Simulation summary

We ran HSE06 on Zn8SO7 [P3m1] and found that its V/N is 12.8 Å^3/atom.
We ran HSE06+D3(BJ) on BiSbAs2 [R3m] (uniaxial [1-100] strain of +0.5%) and found that its density of states within about 0.2 eV of the Fermi energy is 0.132 states/eV per atom, its ΔE vs. the undeformed cell is 0.171 meV per atom and its axial stress under uniaxial loading (tensile positive) is 0.405 GPa.
We ran r2SCAN+D3(BJ)-ATM on HgMg3Se3Te [P3m1] (+1.2% biaxial strain in the (11-20) plane) and found that its V/N is 28.5 Å^3/atom.
We ran GGA-PBEsol on alpha-Zr and found that its ρλ along the c-axis is 9.370 10⁻¹⁶ Ω m².
When SnCSi [Imm2] ((001) biaxial strain, ε = -1.2%) is calculated with HSE06, the V/N is 16.8 Å^3/atom.
When In3SbSe2 [Immm] (at 0.5 GPa) is calculated with SevenNet-0 (machine-learned potential), the V/N is 27.1 Å^3/atom.
We ran r²SCAN on TaNb5 [C2/m] and found that its V/N is 18.0 Å^3/atom.
When Ta2AlScO8 [Imm2] is calculated with GGA-PBEsol, the incompressibility is 218 GPa.
We ran AM05 on ordered PbSi0.25Ge0.75 [P3m1] and found that its V/N is 31.9 Å^3/atom.
When Ga2MnBaGe [P4/mmm] is calculated with WC, the softest optical mode frequency at q = 0 (negative if unstable) is 93.57 1/cm.
We ran PET-MAD-S 1.6 (machine-learned potential) on Cu4CdS4Se [R3m] and found that its softest optical mode frequency at q = 0 (negative if unstable) is 30.00 1/cm.
We ran vdW-DF-C09 on HfS2 [R-3m] (-1% uniaxial strain along [0001]) and found that its V/N is 21.7 Å^3/atom.
We ran r²SCAN on TaLaO4 [Cmc21] ((010) biaxial strain, ε = -1.2%) and found that its computed Eg (direct) is 4.072 eV.
When AlTiSr2O6 [Fm-3m] (in the Sr2ZrAlO6 lattice) is calculated with HSE12+SOC, the computed Eg is 0.00 eV.
When AlScYN3 [P3m1] (uniaxial [1-100] strain of +0.8%) is calculated with PET-OMAD-S (machine-learned potential), the V/N is 11.3 Å^3/atom.
We ran MS2 on IrLiRb2I6 [P-3m1] (at 4 gigapascals) and found that its computed Eg (direct) is 1.454 eV.
We ran r²SCAN on InB3P2As2 [P3m1] and found that its ρ is 4.658 g/cm3, its nearest-neighbor distance averaged over all atoms is 2.085 angstrom, its unit cell dimension a is 3.192 angstrom, its unit-cell parameter c is 14.50 angstrom and its average distance from the In site to its 4 nearest neighbors is 3.097 angstrom.
We ran MS2 on InCu3 [Pm-3m] (in the Cu3Al lattice) and found that its density of states within about 0.2 eV of the Fermi energy is 0.257 states/eV per atom and its Fermi velocity averaged over the Fermi surface is 12.24 10⁵ m/s.
When CoNiTe2O2 [P4mm] (+2.4% biaxial strain in the (001) plane) is calculated with GGA-PBEsol (remark: without LO-TO splitting), the highest-frequency Γ mode without LO–TO splitting is 518 1/cm.
We ran GGA-PBEsol on BaSrHf3Se8 [Cm] and found that its softest optical mode frequency at q = 0 (negative if unstable) is 47.30 1/cm.
When HgMn3Se2Te2 [P3m1] is calculated with GGA-PBEsol (remark: not the ground state; without LO-TO splitting), the highest-frequency Γ mode without LO–TO splitting is 220 1/cm.
We ran HSE06 on Rh3NbTi2 [P4/mmm] and found that its density of states within about 0.2 eV of the Fermi energy is 0.697 states/eV per atom.
We ran GGA-PBEsol on Cs4AuCuAs2 [C2/m] (at 6 GPa) (remark: doubtful) and found that its average ε∞ is 9.965 and its zero-frequency electronic refractive index (directional average) is 3.157.
When AlSrSi2 [P-3m1] (in the LaAlSi2 lattice) is calculated with MS2 (remark: doubtful), the density of states within about 0.2 eV of the Fermi energy is 0.195 states/eV per atom.